Calculated properties

| formula | space group | method | surface energy [J/m²] |
|---|---|---|---|
| OsScHo2B8(112) | No. 26 | r2SCAN | 2.30 |